{"compound": "amorphous InGaZnO4 of low density (5.24 g/cm³)", "system": "In atom (neighbours O at 2.11, 2.13, 2.19, 2.41 and 2.41 Å; H at 1.92 Å; nearest metal Ga at 2.97 Å; 1.92 Å from the defect) at an O vacancy holding two H (charge 0; as two H on metals; the missing O was bonded to 2 In and 2 Zn; nearest metals Zn at 2.1 Å, In at 2.2 Å, Zn at 2.6 Å, In at 3.2 Å and Ga at 3.4 Å)", "method": "HSE06 on r²SCAN geometries", "remark": "such values missed their lab check, which had only other elements; a learned potential made the glass; includes a lasting rearrangement of the glass; the sign means little, as η is near 1", "nuclear quadrupole interaction constant C_Q(¹¹⁵In) [MHz]": 228, "asymmetry parameter η of the electric field gradient tensor": 0.96}
{"compound": "methylated amorphous SiO2 (a model of SiOCH), with 2.8 Si-CH3 and 1.4 OH per nm²", "system": "reaction O-H* + HfCp(OMe)3 → O-Hf(OMe)3* + CpH (HfCp(OMe)3 = (cyclopentadienyl)trimethoxohafnium), 1.45 nm² cell, gas at 10 Pa", "method": "transition-state theory on rev-vdW-DF2//r²SCAN+rVV10", "remark": "this method missed its lab check on sticking probabilities; one patch of a glass that a learned potential made; the slab may have a lower form; with estimated vibrations", "log10 of the first-order rate constant for reaction of the adsorbed species, in s⁻¹, at 250 °C": 5.8}